compound  space group  case  method  remark  result  experimental value
TiZr3N  R-3m  C atom occupying a N lattice site, on 1 of 7 sublattice sites  r2SCAN meta-GGA  -  substitution energy 2.37 eV  -
Al4CuPt  C2/m  -  GGA-PBEsol  doubtful  density of states within about 0.4 eV of the Fermi level 0.324 states/eV per atom  -
Al3InP2As2  P3m1  Se atom occupying a P lattice site (next to 1 Al and 3 In), on 1 of 18 sublattice sites  GGA-PBEsol  -  calculated widest gap near the Fermi level 1.447 eV; calculated gap between filled and empty levels 0.000 eV  -
Hf2BaO5  C2/m  S atom occupying an O lattice site (site 5 of 8), on 1 of 30 sublattice sites  WC  doubtful: it includes the strain energy of another functional's geometry  substitution energy 3.14 eV  -
Al3Rh  P4_2/mnm  -  r2SCAN meta-GGA  -  lattice constant a 6.515 Å; lattice constant c 6.368 Å  -
TaAsTe  Immm  (001) surface, 12.9 Å film  HSE06 hybrid DFT  -  calculated band gap 0.00 eV  -
W2Nb5  I4/mmm  neutral missing Nb atom (site 1 of 3), calculated in a cell of 35 atoms  r2SCAN+SOC  -  density of states within about 0.4 eV of the Fermi level 0.947 states/eV per atom  -
Ag2YMg  P4/mmm  -  HSE12s  -  density of states within about 0.4 eV of the Fermi level 0.487 states/eV per atom  -
Pd6Ba2SiAs  R-3m  (11-20) face, slab thickness = 10.0 Å  r2SCAN meta-GGA  -  mean distance to the nearest neighbour 2.573 Å; distance between the film's outermost nuclei 9.235 Å; shortest distance between two atoms 2.374 Å  -
rhombohedral LaAlO3  R-3c  Pb substituting for La, 1 in 8  r2SCAN meta-GGA  -  net spin moment of the cell 0.999 μB; largest spin moment on one atom 0.198 μB  -
C  Fd-3m  (111) face, hydrogen-terminated film, 10.3 Å thick  PBEsol+D3(BJ)  doubtful  calculated band gap 4.41 eV  bulk C (diamond, Fd-3m): band gap 5.5 eV (298 K)
HgCdMg2Se4  Cm  (010) face, slab thickness = 4.3 Å  GGA-PBEsol  -  surface energy 0.32 J/m²  -
In4AgCuAu2Te8  Amm2  -  PBEsol+D3(BJ)  doubtful: it includes the strain energy of another functional's geometry  energy of mixing from AuCuIn2Te4 and AuAgIn2Te4 in the I-42m structure 2.248 meV/atom  -
Pd5AuAl6  P2/m  -  PET-OMAD-S (machine-learned potential)  without LO-TO splitting  highest zone-center phonon 326 cm⁻¹  -
Y2S3  Pnma  (010) face, slab thickness = 3.8 Å  r2SCAN meta-GGA  -  surface energy 0.51 J/m²  -
Al4Y5La  P4/mmm  -  GGA-PBEsol  -  volume 24.7 Å³ per atom  -
Pb2K3Cl8  P-1  -  GGA-PBEsol  -  formation energy -1.43 eV per atom  -
Ga3Au4Sr2Ge  C222  -  r2SCAN meta-GGA  -  density of states within about 0.4 eV of the Fermi level 0.391 states/eV per atom  -
SnCdCu2Se2Te2  Fmm2  As atom occupying a Te lattice site, on 1 of 8 sublattice sites  r2SCAN meta-GGA  -  density of states within about 0.4 eV of the Fermi level 0.277 states/eV per atom  -
Co8MoNb3  P3m1  Cu atom occupying a Co lattice site (site 4 of 4), 4.17% Cu substitution  r2SCAN meta-GGA  -  density of states within about 0.4 eV of the Fermi level 1.059 states/eV per atom; spin polarisation near the Fermi level -24.75 %; net spin moment of the cell 43.44 μB; largest spin moment on one atom 1.842 μB  -
K4Cu2SbBi  Amm2  Sn atom occupying a Sb lattice site, on 1 of 4 sublattice sites  GGA-PBEsol  doubtful  net spin moment of the cell 0.500 μB; largest spin moment on one atom 0.073 μB  -
AlGa3SeTe5  Cm  -  GGA-PBEsol  -  formation energy -0.33 eV per atom  -
Zn6AgPt5  Cmmm  (010) face, slab thickness = 6.0 Å  r2SCAN+SOC  doubtful: it includes the strain energy of another functional's geometry  surface energy 1.65 J/m²  -
AuIr2La3Mg3  P31m  neutral antisite Mg on the Ir sublattice, calculated in a cell of 27 atoms  HSE06 hybrid DFT  -  density of states within about 0.4 eV of the Fermi level 0.584 states/eV per atom  -
HfTa2NbC4  R3m  -  r2SCAN meta-GGA  -  density of states within about 0.2 eV of the Fermi level 0.278 states/eV per atom  -
Al2O3  Pbcn  V substituting for Al, 1 in 16  GGA-PBEsol  doubtful: two programs disagree under PBEsol  largest spin moment on one atom 1.545 μB  -
PtIr3  P4/mmm  (110) face, slab thickness = 5.8 Å  r2SCAN+SOC  -  density of states within about 0.2 eV of the Fermi level 1.220 states/eV per atom  -
MnCa2I6  -  atomically thin sheet  HSE06 hybrid DFT  -  ionization energy 7.10 eV  -
ScAuSnS2Se  Cmcm  (010) surface, 14.0 Å film  HSE06 hybrid DFT  -  surface energy 0.16 J/m²  -
CuAgScY  F-43m  -  SevenNet-l3i5 (machine-learned potential)  -  volume 20.9 Å³ per atom  -
InAgSe2  R-3m  Mn atom occupying an Ag lattice site, 14.3% Mn substitution  r2SCAN meta-GGA  doubtful: the moment doesn't fit the electron count, so bands are partly filled on this k-mesh  net spin moment of the cell 5.048 μB; largest spin moment on one atom 4.566 μB  -
Ta5W2VC8  Cm  neutral C vacancy (next to 3 Ta and 3 W), 48-atom cell, from the pure elements  r2SCAN meta-GGA  -  formation energy -0.04 eV  -